At the HSE06 on r2SCAN geometries level, an O atom (bonded to 2 Ga and 2 Zn; 2.43 Å from the defect) at an O vacancy with one H 2.5 Å away (charge -1; as H on metal; the missing O was bonded to 2 Ga and 2 Zn; the metals nearest to the vacant site are Zn at 1.6 Å, Ga at 2.1 Å, Ga at 2.2 Å, Zn at 2.4 Å and Ga at 3.6 Å) in amorphous Ga-Zn oxide (Ga:Zn = 2:1) (remark: such values missed their lab check; a learned potential made the glass; metals trap two of the electrons) shows a ¹⁷O QCC (C_Q) of 1.76 MHz.

According to DFT (r2SCAN), a C interstitial ($\mathrm{C_{i}}$) in 3C-silicon carbide (3C polytype, charge +1, D2 but nearly D2d symmetry, local vibrational mode: the only one, mainly a stretch of C-C) has a ν$_{harm}$ of 1587 1/cm, an ω$_{harm}$ (¹²C → ¹³C at the defect's C) of 1557 1/cm and a harmonic frequency with one ¹²C atom 1.31 Å from the defect's C replaced by ¹³C of 1557 1/cm.

At the optB88-vdW//rev-vdW-DF2 level, the dissociation step *COH → *OH + *C on the (100) facet of Ir (remark: the same calculation in rev-vdW-DF2 missed its lab check) shows an intrinsic activation energy of the surface step, from the adsorbed reactant of 1.32 eV.

At the HSE06-D3(BJ) level, the band of the bend of OH bonded to Si (3 modes per cell) at the reacting site before the step O-H* + HfCl4 → O-HfCl3* + HCl on β-Si3N4(0001) with 6.0 OH and 6.0 NH per nm² (1.5 nm² cell) (remark: such values missed their lab check in r2SCAN+rVV10) shows an intensity-weighted average harmonic wavenumber of 1003 1/cm.

At the r2SCAN+rVV10 on rescaled rev-vdW-DF2 geometries level, Sc substituting for one Si atom in the first atomic plane of the Si-terminated (021) surface of TiSi$_2$ in the C49 structure (a < c < b axis convention) (remark: the same calculation in rev-vdW-DF2 missed its lab check on pure metals; the real surface would probably be partly covered by its own adatoms) shows a substitutional energy of Sc at the Si site (μ_Sc and μ_Si from the pure solids) of -0.18 eV and a segregation energy E$_{seg}$ with respect to the same type of site at a depth of 5.4 Å (negative if this site is favoured) of -1.28 eV.

At the B3LYP-D4/C-PCM level, the first transition state in the aqueous cleavage of the Si-N bond of Si(OPO(OH)2)(OH)2-NHSiH3 (a cluster model of nitride in phosphoric acid) by water (helped by NH3) (3 further explicit waters, etchant at 1 mol/L, associative path; at this point: Si-O forms and H transfer) shows an internuclear distance of the scissile Si–N bond to the leaving group of 1.869 Å, a magnitude of the imaginary wavenumber of 113 1/cm, a Si-O distance (forming bond) of 2.440 Å and an angle between the incoming and leaving groups at the reaction center of 174 deg.

At the binary-encounter-Bethe (BEB) theory on G0W0 levels//ωB97X-D3(BJ) level, gaseous AlHFCl (name: chlorofluorohydridoaluminium) (remark: this method missed its lab check) shows a maximum of the total ionization cross section σ$_{ion}$(E) for electron collisions of 7.25 Å².

According to rev-vdW-DF2, the band of the antisymmetric deformation of CH3 bonded to two Rh (the lower in wavenumber of 2 such; one mode per cell) at the reacting site after the step AlMe3 → AlMe2* + Me* on clean Rh(111) (supercell cross-section 1.0 nm²) (remark: such values missed their lab check in r2SCAN+rVV10; the product may have lower forms) has a ν̃_harm of 1230 1/cm.